Calculations on Y2ScAuC in No. 123 with r²SCAN yield a Sc–C nearest-neighbor distance of 2.19 Å, an Y–C nearest-neighbor distance of 2.45 Å and an Y–Au nearest-neighbor distance of 3.29 Å.